1. H2 adsorbed on the CH3-precovered Al-terminated RuAl(100) surface (7.4 CH3/nm²), cell cross-section 1.07 nm^2: RPBE//rev-vdW-DF2 (remark: the same calculation in rev-vdW-DF2 missed its lab check on clean surfaces; a stray imaginary mode, so a lower structure may lie near) adsorption energy (negative values indicate binding) 0.01 eV, weakening of adsorption relative to the clean surface (positive if weaker) 0.00 eV
2. zinc-blende GeSi, Ba_Si defect: HSE06 (remark: not converged with the cell's size; a charge may not be stable; unreliable, as a larger cell changes the relaxation energy greatly) structural relaxation energy after a defect of charge -1 captures a hole 0.20 eV
3. aqueous oxidation of the Ge-Si bond of GeH2-Si on an edge of a ten-atom cage cut from silicon and capped with H, as on a (100) face, with Si elsewhere (a cluster model of SiGe) by peracetic acid, 3 extra explicit H2O, [etchant] = 1 M, one-step oxidation, not the lowest path found: ωB97M-V/SMD//B3LYP-D4 (remark: this method missed its lab check; ωB97M-V's barriers for Ge and SiGe are far above those from measured etch rates) ΔG‡ at 25 °C (maximum rise in G from the reactants or any prior minimum) 118.4 kJ/mol
4. Ru(0001) with 0.25 ML of O in hcp hollows, (2×2), band of the rock of CH3 bonded to O (2 modes per cell) at the reacting site after the step MeOH → OMe* + H* (MeOH dissociates at a bond to H), supercell cross-section 1.0 nm²: PBEsol (remark: such values missed their lab check in r2SCAN+rVV10; the product may have lower forms) intensity-weighted harmonic frequency ΣI_iω_i/ΣI_i 1105 1/cm
5. a-SrTiO3, reaction Sr-O + HF → Sr-F + H-O of one molecule with one Sr-O bond, reacting bond 2.54 Å, picked for a low product, attacked Sr CN(O) = 7, leaving O CN = 1 Ti + 3 Sr, angles to the bond 100°/104°/146°: r²SCAN+rVV10 (remark: this method missed its lab check on reaction energies; a learned potential made the glass; other bonds change too; the search is unsure in glasses with a metal; the molecule falls apart with no barrier; the attacked bond doesn't fully break) ΔrG at 25 °C and gas partial pressures of 1 bar each -1.66 eV, ΔrG at 400 °C and gas partial pressures of 1 bar each -1.09 eV, ΔrG at 900 °C and gas partial pressures of 1 bar each -0.36 eV
6. HfZrO4 in Pc, Sc on Hf's site next to Y on Hf's site, polar orthorhombic phase, Hf and Zr in alternate (001) planes, charge -1, spin 1/2, about C1 symmetry, nucleus: Sc with 7 O at 2.05 to 2.32 Å, part of the defect, 2.05 Å from the atom with the most spin: r²SCAN on HSE06 geometries (remark: this charge is never the stable one) net unpaired spin inside the atomic Voronoi polyhedron -0.016 electrons
7. the gas-phase ion-pair formation e⁻ + Ir(NMe2) → Ir⁻ + NMe2⁺ (rearranged) + e⁻: CCSD(T)//ωB97X-D3(BJ) (remark: not checked against measurements) thermodynamic threshold energy at 0 K 6.97 eV
8. interstitial H near the interface of Si3N4 on the polar faces of GaN, 4.9 Å into the GaN from interface 2, the N face, (000-1), of GaN against Si3N4, bonded to 1 N at charge +1, bonded to 3 Ga at charge -1: HSE06 (remark: one site in one model) net spin magnetic moment in charge state +1 0.00 μ_B, shortest bond length of the H atom, to N, charge state +1 1.006 Å, partial charge of the hydrogen atom from intrinsic atomic orbitals, charge state +1 0.25 e
9. otherwise H-saturated Ge(110), reaction AlCl3(g) → AlCl2* + Cl* (dissociative adsorption) at two bonded surface atoms (bare Ge and bare Ge), periodic surface cell, 1.36 nm²: r²SCAN+rVV10 length of the newly formed Al-Ge bond in the product 2.44 Å, length of the newly formed Cl-Ge bond in the product 2.22 Å
10. amorphous Al2O3 with 7.2 F per nm², C atom (bonded to 3 H and Al; one of 2 alike) of intact adsorbed AlMe2(OiPr), coverage 0.90 per nm²: r²SCAN ΔSCF on r²SCAN+rVV10 geometries (remark: not checked against measurements; one small patch, and a learned potential made the glass; the surface is metastable, as it has a lower form; a bond of the surface opens) chemical shift of the carbon 1s binding energy relative to carbon bound to 3 H and Al in dimethylaluminium isopropoxide vapour -0.46 eV, initial-state part of the C 1s shift (relative to C bonded to 3 H and Al in gaseous AlMe2(OiPr)) 0.30 eV, core-hole screening (final-state) term of the C 1s binding energy shift w.r.t. C with 3 H and one Al neighbors in gas-phase DMAI -0.76 eV
11. a Si vacancy near the interface of SiO2 on Si0.75Ge0.25(110) strained to Si, 2.9 Å into the Si0.75Ge0.25 from interface 1, at a site bonded to 2 Ge + 2 Si, Fermi level at the VBM of Si0.75Ge0.25, against Si: HSE06 (remark: one site in one model; not checked against measurements) ΔEf, charge state -2 4.34 eV
12. adsorbate-free buckled-dimer Si(100)-p(2×2) surface, one impact of a neutral 50 eV Ne atom, impacting along the normal, in-plane distances 1.79 Å from the uppermost Si and 0.84 Å from an Si 1.4 Å below the top, at 0 K: r²SCAN molecular dynamics (remark: not checked against measurements; not converged with the k-mesh; one trajectory, not a mean) relaxed depth of the retained Ne below the topmost host atom (negative if above) 3.8 Å, distance from the Ne that stays to the nearest Si atom (after relaxing) 2.71 Å, number of bonds of the slab remaining broken among retained atoms, after relaxation 14, bond formation count in the slab between the remaining atoms, after relaxing 22
13. C in Fd-3m, Pd_C defect, charge -1, spin 3/2, about Td symmetry, nucleus: C with 4 C at 1.54 to 1.56 Å, 2.96 Å from the atom with the most spin, mean of 12 alike: r²SCAN on HSE06 geometries net unpaired spin inside the atomic Voronoi polyhedron 0.019 electrons
14. TiB2 in P6/mmm, AlB2 structure, sheared on the (10-10) plane in the [-12-10] direction, all other stresses zero: r2SCAN lowest phonon frequency on a small supercell's q-grid at shear strain γ = 28% (zone-center acoustic modes omitted, negative for an unstable mode) 4.42 THz
15. amorphous indium gallium oxide with an atomic In:Ga ratio of 2:1, In atom (bonded to 5 O; to 6 O without the defect; 2.34 Å from the defect) at an O vacancy (charge +2; the missing O was bonded to 3 In; nearest metals In at 2.2 Å, In at 2.3 Å, In at 2.5 Å, In at 3.4 Å and In at 3.4 Å): r2SCAN (remark: not checked against measurements; a learned potential made the glass; without the cell's charged background, about 0.2 eV higher per unit of positive charge; with the core hole its sign may differ) ΔEB(In 1s, initial state) with respect to the pristine-film In average 0.40 eV, initial-state chemical shift of the In 1s XPS binding energy from the same atom's defect-free value 0.36 eV
16. m-ZrO2, nearest-neighbor Cl_O–Y_Zr pair, charge -1, spin 1/2, on the O site with 3 Zr at a mean 2.09 Å, about C1 symmetry, nucleus: Zr with 6 O at 2.09 to 2.29 Å and 1 Cl at 2.46 Å, with the most spin: DD-PBE0 on HSE06 geometries (remark: hardly checked against measurements for such a metal; much of the isotropic part may be the PAW potential's error; the isotropic part is numerically unsure by about 3 MHz; the orbital term is left out, and may be large; the isotropic part lacks core polarization) isotropic hyperfine parameter a for zirconium-91 67.9 MHz
17. amorphous SiOC (9 at.% C, no H, modeled as Si42C10O64), reaction Si-O + CH3OH → Si-OCH3 + H-O of one molecule with one Si-O bond, attack on the Si of an SiO4 unit at one 1.67 Å bond chosen for a low saddle point, leaving O shared by 2 Si with a bridging angle of 158°: rev-vdW-DF2 on r²SCAN+rVV10 geometries (remark: barely checked against measurements; the glass is a bond-switching model; other bonds change too; probably about 0.2 eV too low, to judge by coupled cluster on molecules; includes the molecule's move from another atom, where it may react more easily) transition-state energy above the molecule's lowest state beside the bond 0.71 eV
18. the reaction SiH4* → SiH3* + H* on Si-terminated IrSi(011) (axes b < a < c) precovered with 5.7 F per nm², 1.57 nm² cell: rev-vdW-DF2 (remark: this method missed its lab check on clean surfaces' barriers; the layer has a lower arrangement that the search missed; the saddle has no imaginary mode on a rigid slab; the surface itself rearranges; the layer rearranges into a lower form than its reference) saddle-point energy with respect to the gaseous reactant -1.25 eV
19. Si2CN4 in Aea2, Au_Si defect: r2SCAN (remark: this charge state isn't settled) Bader charge of the Au atom in charge state +2 0.64 e, Bader charge of the Au atom in charge state 0 1.00 e, Bader charge of the Au atom in charge state -1 0.90 e, Bader charge of the Au atom in charge state -2 0.67 e, Bader charge of the Au atom in charge state -3 0.36 e
20. rutile GeO2, Cu_Ge defect, overall spin moment 2 μB when the defect charge is -1, 1 μB when it is -2: DD-r²SCAN (remark: such values missed their lab check) Franck–Condon shift dFC in charge state -1, from the geometry of charge state -2 0.92 eV, S (q = -1, from the q = -2 geometry) 13, effective harmonic phonon energy of the q = -1 potential energy curve in the -1/-2 configuration coordinate diagram 64 meV, Franck–Condon shift dFC in charge state -2, from the geometry of charge state -1 0.95 eV, S (q = -2, from the q = -1 geometry) 13, effective harmonic phonon energy of the q = -2 potential energy curve in the -1/-2 configuration coordinate diagram 64 meV
21. bilayer of GaSe-type GaInSe2 (Se-In-Ga-Se from the bottom) on ZrSe2 in AbC AbbA stacking, stacking notation starts at the bottom, capitals mark anions, common in-plane lattice imposed on the layers: rev-vdW-DF2 (remark: not checked against measurements) calculated band gap 0.59 eV
22. gaseous In(CF3)3, name: tris(trifluoromethyl)indium: binary-encounter-Bethe (BEB) theory on G0W0 levels//ωB97X-D3(BJ) (remark: not checked against measurements) total electron-impact ionization cross section Q_ion(100 eV) 18.5 Å², total electron-impact ionization cross section Q_ion(200 eV) 17.2 Å², total electron-impact ionization cross section Q_ion(500 eV) 11.6 Å², total electron-impact ionization cross section Q_ion(1000 eV) 7.43 Å²
23. initially clean TiN(100) with 5.6/nm² of its N exchanged for O, recoil ejection of Ti from the surface, out-of-plane outward kick to Ti, surface bonds 3 Ti-N and 2 Ti-O, 0.27 Å below the highest atom, 0.71 nm² cell, T 0 K: r²SCAN molecular dynamics (remark: not checked against measurements; the free atom's calculated spin isn't the real one's; from the kinematics of one elastic head-on hit from behind, so not a sputtering threshold) He ion energy required to give the threshold recoil in a head-on elastic collision 26.8 eV, Ne ion energy required to give the threshold recoil in a head-on elastic collision 9.15 eV, Ar ion energy required to give the threshold recoil in a head-on elastic collision 7.70 eV, Kr ion energy required to give the threshold recoil in a head-on elastic collision 8.25 eV, Xe ion energy required to give the threshold recoil in a head-on elastic collision 9.75 eV, minimum electron kinetic energy needed to reach the recoil threshold 146 keV
24. Be/Hf co-substituted wurtzite GaN with cation-site fractions of 8.33% Be and 8.33% Hf, cell and ions relaxed to zero stress, single Ga40Be4Hf4N48 SQS cell: PBEsol (remark: not checked against measurements) electromechanical coupling factor kt² 2.3 %